Simulation summary

crystal & symmetry & case & theory & density of states within about 0.2 eV of the Fermi level [states/eV per atom] & mean Fermi velocity [10⁵ m/s] \\
\hline
PdTa & P4/nmm & ε_biax = +3% in the (001) plane & DFT (LDA) & 0.627 & 4.018 \\